{"formula": "SiC", "sg": "F-43m, no. 216", "case": "N_Si at the perfect screw dislocation, Burgers vector 1/2⟨110⟩, line along ⟨110⟩, core structure: glide set, reconstructed with a double period, one defect per 12.3 Å of line", "xc": "HSE06 on r²SCAN geometries", "remark": "not checked against measurements", "ground-state charge of the core-segregated defect with E_F at the middle of the band gap [e]": 1, "lowest-formation-energy charge state in the bulk crystal, E_F at midgap [e]": 1, "(+2/+1) transition level above the bulk valence band maximum for the defect at the dislocation core [eV]": 0.83, "(+1/0) transition level above the bulk valence band maximum for the defect at the dislocation core [eV]": 1.70, "(0/-1) transition level above the bulk valence band maximum for the defect at the dislocation core [eV]": 1.78, "(+1/0) transition level above the bulk valence band maximum for the defect in bulk material [eV]": 1.86}
{"formula": "extra Ag atom in amorphous sp²-bonded BN", "case": "Fermi level at mid-gap", "xc": "r2SCAN meta-GGA", "remark": "not checked against measurements; the glass is a bond-switching model; the cell was lower at charge 0, which isn't counted", "most stable charge state [e]": 1}
{"formula": "additional strontium atom in the amorphous Si2N2O matrix", "case": "Fermi level at mid-gap", "xc": "r²SCAN+rVV10 on r²SCAN geometries", "remark": "not checked against measurements; a learned potential made the glass; no lower charge was tried; the guest binds to a flaw of the glass in some cells", "most stable charge state [e]": 0.00}
{"formula": "extra Ir atom in amorphous sp²-bonded BN", "case": "Fermi level at mid-gap", "xc": "r²SCAN+rVV10 on r²SCAN geometries", "remark": "not checked against measurements; the glass is a bond-switching model; no lower charge was tried", "most stable charge state [e]": -1}
{"formula": "additional iridium atom in the amorphous WO3 matrix", "case": "Fermi level at mid-gap", "xc": "r2SCAN meta-GGA", "remark": "not checked against measurements; a learned potential made the glass", "most stable charge state [e]": 3}
{"formula": "Si", "sg": "Fd-3m", "case": "Se on Si's site at the 90° Shockley partial, Burgers vector 1/6⟨112⟩, line along ⟨110⟩, glide plane (111), core structure: glide set, with the double-period reconstruction, one defect per 15.4 Å of line", "xc": "HSE06 on r²SCAN geometries", "remark": "not checked against measurements", "ground-state charge of the core-segregated defect with E_F at the middle of the band gap [e]": 0.00, "lowest-formation-energy charge state in the bulk crystal, E_F at midgap [e]": 1, "(+2/+1) transition level above the bulk valence band maximum for the defect at the dislocation core [eV]": 0.20, "(+1/0) transition level above the bulk valence band maximum for the defect at the dislocation core [eV]": 0.42, "(+2/+1) transition level above the bulk valence band maximum for the defect in bulk material [eV]": 0.56, "(+1/0) transition level above the bulk valence band maximum for the defect in bulk material [eV]": 0.92}
{"formula": "interstitial Fe in organosilicate glass (SiCOH) with CH2 making up a quarter of the inter-silicon bridges", "case": "Fermi level at mid-gap", "xc": "r²SCAN+rVV10 on r²SCAN geometries", "remark": "not checked against measurements; the glass is a bond-switching model", "most stable charge state [e]": 0.00}
{"formula": "an extra In atom in amorphous CaMgSi2O6", "case": "Fermi level at mid-gap", "xc": "PBEsol on r²SCAN geometries", "remark": "not checked against measurements; a learned potential made the glass", "most stable charge state [e]": 1}
{"formula": "additional iridium atom in the amorphous HfAl2O5 matrix", "case": "Fermi level at mid-gap", "xc": "DD-PBE0 on r²SCAN geometries", "remark": "not checked against measurements; a learned potential made the glass", "most stable charge state [e]": 1}
{"formula": "interstitial Ag in H-free amorphous SiOC at 9% C", "case": "Fermi level at mid-gap", "xc": "PBEsol on r²SCAN geometries", "remark": "not checked against measurements; the glass is a bond-switching model", "most stable charge state [e]": 1}
{"formula": "an extra Co atom in amorphous GeS2", "case": "Fermi level at mid-gap", "xc": "r²SCAN+rVV10 on r²SCAN geometries", "remark": "not checked against measurements; a learned potential made the glass; the guest binds to a flaw of the glass in some cells", "most stable charge state [e]": 0.00}
{"formula": "additional cobalt atom in the amorphous Ge2As3Se5 matrix", "case": "Fermi level at mid-gap", "xc": "HSE06 on r²SCAN geometries", "remark": "not checked against measurements; a learned potential made the glass; the guest binds to a flaw of the glass in some cells", "most stable charge state [e]": 1}
{"formula": "interstitial Pb in organosilicate glass (SiCOH) with CH2 making up a quarter of the inter-silicon bridges", "case": "Fermi level at mid-gap", "xc": "PBEsol on r²SCAN geometries", "remark": "not checked against measurements; the glass is a bond-switching model; no lower charge was tried", "most stable charge state [e]": 0.00}
{"formula": "additional cobalt atom in the amorphous Si4O5N2 matrix", "case": "Fermi level at mid-gap", "xc": "PBEsol on r²SCAN geometries", "remark": "not checked against measurements; a learned potential made the glass; charge or spin leaves the guest in some cells", "most stable charge state [e]": 0.00}
{"formula": "an extra Hf atom in amorphous Si3N4", "case": "Fermi level at mid-gap", "xc": "r2SCAN meta-GGA", "remark": "not checked against measurements; a learned potential made the glass; no lower charge was tried; the guest binds to a flaw of the glass in some cells", "most stable charge state [e]": 0.00}
{"formula": "InP", "sg": "F-43m, no. 216", "case": "Cu_In at the P core of the 30° Shockley partial dislocation, Burgers vector 1/6⟨112⟩, line along ⟨110⟩, glide plane (111), core structure: glide set, with its core atoms paired along the line, one defect per 16.7 Å of line", "xc": "HSE06 on r²SCAN geometries", "remark": "not checked against measurements", "ground-state charge of the core-segregated defect with E_F at the middle of the band gap [e]": -1, "lowest-formation-energy charge state in the bulk crystal, E_F at midgap [e]": -2, "(0/-1) transition level above the bulk valence band maximum for the defect in bulk material [eV]": 0.21, "(-1/-2) transition level above the bulk valence band maximum for the defect in bulk material [eV]": 0.65}